formula, space group, system, theory, remark, ionization energy [eV]
tetragonal Ba2 Bi1 Ca2 S1 Sb1, #107, "(1 0 0) surface plane, 10.4 Å slab", mBEEF, -, 3.09
orthorhombic Cl1 F3 Pd1 Rb2, #38, "(1 1 0) surface plane, 7.1 Å slab", r2SCAN+SOC, -, 5.01
orthorhombic perovskite CaTiO3, -, "(0 0 1) surface plane, 5.3 Å slab", HSEsol, -, 7.05
GeSbTe, Pnna, "sheet, 1 layer", rVV10, -, 5.08
tetragonal AgInSe2, -, "(1 1 0) surface plane, 8.6 Å slab", HSE06, -, 6.26
Ba2SeTe, R-3m, "(11-20) surface, 9.5 Å film", PBEsol, -, 4.02
SrIn2I4, C2/m, "(100) surface, 12.2 Å film", LDA, -, 5.93
monoclinic Mo1 Se4 Zr1, #8, "nanosheet, 2L", r²SCAN, doubtful, 5.98
CsYSnCl6, P312, "(11-20) surface, 3.6 Å film", r²SCAN, -, 6.62
Pt2S3Se, Cm, "sheet, 1 layer", r2SCAN+D3(BJ)+SOC, doubtful, 6.50
monoclinic Al2 Ga2 N1 P3, #8, "(0 1 0) surface plane, 7.3 Å slab", r²SCAN, -, 5.75
tetragonal Ba1 Li2 Si1 Te4, #121, "(1 0 0) surface plane, 11.2 Å slab", PBEsol, -, 5.49